First-principles data

Compound  Symmetry  Case  Theory  Remark  Result
intermetallic OsAl  No. 221  solute Re atoms, Δμ_i ≤ 0 and vacancy E_f ≥ 0 as the only bounds on the rich limits, no limits from other compounds  r2SCAN  this method missed its lab check; this route is in doubt  Os-rich equilibrium activation enthalpy of diffusion via V_Os, with its most stable site as the zero of energy 5.02 eV; equilibrium activation energy Q for diffusion via Os vacancies in the Al-rich limit, measured from its lowest-energy site 3.31 eV
amorphous Ta2O5 with 4.7 OH per nm²  -  C atom (in C4H12N2Ti; bonded to 3 H and N; one of 4 alike) of the adsorbed product of the step O-H* + O-Ti(NMe2)3* → (O)2Ti(NMe2)2* + HNMe2 (earlier: Ti(NMe2)4 binds at O-H and loses NMe2 as HNMe2), coverage 0.79 per nm²  r²SCAN+rVV10  one small patch, and a learned potential made the glass; the surface is metastable, as it has a lower form; the product may have lower forms  minimum C–H bond length 1.09 Å; longest C-H bond distance 1.10 Å; d_C-N 1.45 Å; height above the topmost non-hydrogen atom of the adsorbate-free surface 0.5 Å
Cu(111) (clean surface)  -  C atom (bonded to H and 2 C) of intact adsorbed 2,2,6,6-tetramethyl-3,5-heptanedione (enol), at a coverage of 0.67/nm²  r²SCAN+rVV10  -  d_C-H 1.08 Å; shortest C–C bond length 1.38 Å; maximum C–C bond length 1.42 Å; height above the topmost non-hydrogen atom of the adsorbate-free surface 3.8 Å
wurtzite ZnO with Cd on 25% of the cation sites  -  (0001) film at 0% biaxial strain, one quasi-random Zn36Cd12O48 cell, uniform polarization reversal through the layered hexagonal structure  r2SCAN  the same calculation in r2SCAN+rVV10 missed its lab check; real films switch at far lower fields  E_c,int from the path's maximum slope, forward direction 26.4 MV/cm; intrinsic E_c from the steepest slope of the path (backward) 26.4 MV/cm
the reactant complex of the gas-phase protolysis WBr5 + CH3OH → W(CH3O)Br4 + HBr  -  doublet  PW6B95-D3(BJ)//ωB97X-D3(BJ)  not checked against measurements; strong spin-orbit coupling is left out  enthalpy relative to the separated reactants at 298 K -71.0 kJ/mol
a-InGaZnO (In:Ga:Zn = 2:1:3)  -  O atom (neighbours In at 2.08 Å (which has 5 O), In at 2.09 Å (4 O), In at 2.18 Å (6 O); 2.61 Å from the defect) at an O vacancy (charge 0; the missing O was bonded to 3 In and 1 Zn; nearest metals In at 1.7 Å, Zn at 1.9 Å, In at 2.5 Å, In at 2.6 Å and In at 3.2 Å)  r2SCAN  not checked against measurements; a learned potential made the glass; includes a lasting rearrangement of the glass; with the core hole its sign may differ  ΔE_B(O 1s, initial state) with respect to the pristine-film O average -0.82 eV; initial-state contribution to the O 1s binding energy shift, referenced to the same atom with no defect present -0.60 eV
bare monoclinic-phase HfO2 (001) substrate  -  surface Hf atom (bonded to 4 O, and to 2 Cl of the adsorbate; 0.8 Å below the adsorbate-free surface's top heavy atom) beside intact adsorbed BCl3, at a coverage of 0.95/nm²  r²SCAN on r²SCAN+rVV10 geometries  the surface is metastable, as it has a lower form; at best metastable, as a reacted form is lower; a bond of the surface opens  ground-state Bader charge of Hf 2.52 e; Bader atomic charge q(Hf) in the core-hole final state, hole charge counted 2.63 e
aluminum arsenide AlAs  No. 216  (111) equi-biaxial tensile straining with free Poisson relaxation perpendicular to the plane  r2SCAN  -  in-plane normal stress component parallel to [1-10] at the stress maximum (positive if tensile) 14.6 GPa; normal stress along the in-plane direction transverse to [1-10] at the highest stress (tensile positive, compressive negative) 14.6 GPa; shortest Al–As bond length at peak stress among bonds present in the unstrained crystal 2.44 Å; largest separation of initially neighbouring aluminum and arsenic atoms at the highest stress reached 2.85 Å
unmodified iridium (111)  -  ordered monolayer of the carboxylic acid C11H5F17O2 (R-COOH → RCOO* + ½ H2, R = 1H,1H,2H,2H-perfluorodecyl), 2.62 molecules/nm², 1 per cell  optB88-vdW on rev-vdW-DF2 geometries  not checked against measurements; a thicker slab probably binds a little more strongly  energy of reaction per attached molecule starting from the unfunctionalised substrate and the gas (negative if downhill) -1.86 eV
indium gallium zinc oxide InGaZnO4  No. 10  Zn-Li pair (Zn_Ga–Li_Zn), Ga and Zn ordered in rows, charge +1, spin 3/2, about C1 symmetry, nucleus: Ga with 5 O at 1.87 to 2.14 Å, 1.91 Å from the atom with the most spin  r²SCAN on HSE06 geometries  the sign means little, as η is near 1  nuclear quadrupole coupling constant (NQCC) of gallium-69 -11.5 MHz
a-InGaZnO (In:Ga:Zn = 1:4:1)  -  Ga atom (bonded to 4 O at 1.81 to 1.92 Å) (the higher in coupling of 2 such), quenched structure 7, no defects  r2SCAN  such values missed their lab check; a learned potential made the glass  ⁷¹Ga quadrupole coupling constant (C_Q) 15.5 MHz; η_Q 0.51
(101) surface of α-cristobalite SiO2 with 4.9 Q³ silanols/nm²  -  band of the Si-O stretch of OH bonded to Si (mixed with the bend of OH bonded to Si; motion of the slab's own bonds; 5 modes per cell) at the reacting site before the step O-H* + Hf(MeCp)2Me(OMe) → O-Hf(MeCp)Me(OMe)* + MeCpH, 1.6 nm² per periodic cell  r²SCAN+rVV10  not checked against measurements  out-of-plane IR intensity per cell 370 km/mol